compound, space group, measured, functional, result
rhombohedral InAgS2, "R-3m, no. 166", "InAgS2 (chalcopyrite, I-42d): refractive index = 2.5", r²SCAN shifted to the HSE06 gap, refractive index extrapolated to infinite wavelength 2.95; optical dielectric constant 8.70; refractive index at 589 nm 3.12; static electronic birefringence 0.034; 589 nm birefringence 0.027; energy at which direct absorption first reaches 1 per micrometre 0.96 eV
orthorhombic CuLa2CsSe3S, "Cmcm, no. 63", -, r2SCAN, r²SCAN bandgap excluding SOC 1.24 eV
tetragonal Mn5Nb4Hf, "P4/mmm, no. 123", -, r2SCAN, average imaginary part of the interband relative permittivity (800–2500 nm) 19
orthorhombic MgNa2TeS4, "Imma, no. 74", -, r2SCAN, number of 5s electrons per tellurium atom in filled states 2.0; occupied Te 5s band centre relative to the VBM -11.24 eV; number of 5p electrons per tellurium atom in filled states 2.9; number of 3p electrons per sulfur atom in filled states 5.0; occupied S 3p band centre relative to the VBM -2.22 eV